crystal & symmetry & case & method & remark & result & experiment \\
\hline
PtLi & P-6m2, hexagonal & - & the Boltzmann equation for a metal (on r2SCAN's electron-phonon coupling, with PBEsol's spin-orbit correction) & - & r2SCAN electron mean free path at 300 K, including any spin-orbit correction 22.2 nm; phonon contribution to the electrical resistivity at 300 K at the r2SCAN level, with any spin-orbit coupling (SOC) correction included 5.45 micro-ohm cm; r2SCAN resistivity of a square wire of width 8 nm at 300 K, including any spin-orbit correction 8.2 micro-ohm cm; τ$_{Drude}$ (300 K, r2SCAN, SOC-corrected where applicable) 21.9 fs; ratio of the largest to the smallest principal resistivity 3.67; minimum eigenvalue of the electron-phonon resistivity tensor ρ$_e$-ph at 300 K 4.13 micro-ohm cm & - \\
B-site ordered inverse spinel Fe$_2$NiO$_4$ & P4$_1$22, tetragonal & temperature: 300 & Boltzmann equation in r2SCAN+U & without scattering by spins & average κ$_{lat}$ (r2SCAN+U, 300 K) 27.0 W/m·K; r2SCAN+U BTE phonon thermal conductivity κ$_{ph}$ in the direction of poorest heat conduction at 300 K 26.29 W/m·K; κ$_{lat}$ anisotropy ratio (max/min) at 300 K from BTE calculations using r2SCAN with a Hubbard U correction 1.08 & Fe2NiO4 (inverse spinel, Fd-3m): thermal conductivity 3.8 W/(m K) (298 K, approximate value) \\
Sb$_2$TeSe$_2$ & R-3m, rhombohedral & - & HSE06+D3 & - & calculated E$_g$ (direct) 0.52 eV; ρ 6.53 g/cm^3; decomposition energy (negative if stable) 46 meV/atom & - \\
Pt$_2$CsP$_2$ & I4/mmm, tetragonal & (105)-oriented surface & DFT (r2SCAN) & - & surface energy σ 0.2 J m-2 & - \\
NaNb$_2$O$_8$As & P2$_1$/c, monoclinic & (010)-oriented surface & DFT (r2SCAN) & - & E$_{vac}$ − E$_{VBM}$ 7.9 eV & - \\
CdGa4P4S & Cm & - & r2SCAN with the gap of HSE06, with independent particles & - & largest principal refractive index at 1550 nm 2.92 & - \\
In$_2$ZnSeS$_3$ & P1, triclinic & (100)-oriented surface & DFT (r2SCAN) & may be polar & surface energy σ 0.5 J m-2 & - \\
VNiTe$_2$ & P-3m1, trigonal & - & DFT (r2SCAN) & - & modulus of rigidity 31 GPa; Young's modulus 80 GPa & - \\
HgCuAgGeSe$_4$ & I-4, tetragonal & temperature: 300 & r2SCAN+rVV10 & without scattering by electrons & κ$_L$ along the highest-κ direction at 300 K (r2SCAN, BTE) 0.45 W/m·K; r2SCAN-BTE orientationally averaged lattice thermal conductivity at 300 K in the isotopically pure limit 0.42 W/m·K; lattice thermal conductivity along the a axis at 300 K from the Boltzmann transport equation with r2SCAN 0.45 W/m·K; BTE-calculated b-direction phonon thermal conductivity κ$_{ph}$ at 300 K in r2SCAN 0.45 W/m·K; c-axis lattice thermal conductivity at 300 K from the Boltzmann transport equation with r2SCAN 0.35 W/m·K & - \\
CrTa$_2$B$_2$ & P4/mbm, tetragonal & (201)-oriented surface, no spin & DFT (r2SCAN) & - & work function φ 4.6 eV & - \\
Al$_2$Cu$_4$Pa & I4/mmm, tetragonal & - & DFT (r2SCAN) & - & formation energy from the elements -0.2 eV per atom & - \\
ZrAg$_2$TeO$_6$ & R-3, rhombohedral & - & PBE0 & - & V/N 12 A^3/atom & - \\